Calculated properties

r²SCAN+SOC gives a Hg atom occupying a Mg lattice site in MgLa2Cu4Si3 (#115) (1 in every 4 substituted) (remark: doubtful: it includes the strain energy of another functional's geometry) a ΔE_sub of 0.11 eV.